WPt5 (R32), neutral V_W defect, 24-atom simulation cell, W-rich chemical potentials / LAK (remark: doubtful: it includes the strain energy of another functional's geometry) / formation energy 0.99 eV
GeSi2 (P6_3/mmc), P_Si defect (next to 4 Si), 1 out of 24 / PBEsol (remark: doubtful) / net spin moment of the cell 0.293 μB / largest spin moment on one atom 0.017 μB
Pd4NiIn5 (P4/mmm), (110) surface, 9.1 Å film / r²SCAN+rVV10 / work function 4.59 eV
In2Ga2PAs3 (Pm) / HSE06 / calculated widest gap near the Fermi level 0.869 eV / calculated gap between filled and empty levels 0.869 eV
Ti3GaN (P4/mbm), (100) surface, 8.5 Å film / LDA / work function 2.76 eV
RuPtNiAl3(110) surface (P4mm), 4.3 Å thick / HSE06 / work function 4.85 eV
SrTcO3, (110) film, ca. 10 Å thick, in the ordered crystal's own setting, outermost O sites occupied by Se / TASK / ionization energy 4.45 eV
CoNi3Si8 (Fmmm), Sn substituting for Si, 1 in 16 / r2SCAN / density of states within about 0.4 eV of the Fermi level 0.177 states/eV per atom
AgCu2Al(100) surface (Pmmn), 12.9 Å thick / HSE06 / calculated band gap 0.00 eV
GdMnSb2O8 (P2) / PBEsol (remark: doubtful: the cell and its end members may not have kept one structure) / energy of mixing from GdSbO4 and MnSbO4 in the P2/c structure 59.79 meV/atom
antifluorite dimagnesium germanide(111) surface, 14.7 Å thick / LDA / ionization energy 3.30 eV
BaGa2B2O7 (Cmcm), Al substituting for Ga, 1 in 4 / GW (G0W0@r²SCAN) / calculated widest gap near the Fermi level 7.039 eV / calculated gap between filled and empty levels 7.039 eV